DFT results

formula	system	theory	remark	energy relative to the monoclinic phase [meV per formula unit]
tetragonal (P42/nmc) HfO2 with La on 9.38% of the cation sites and P on 9.38% of the cation sites	stress-free, one quasi-random Hf26La3P3O64 cell	r2SCAN+rVV10	this method missed its lab check; the tetragonal cell is distorted, and is tetragonal only on average	-110.2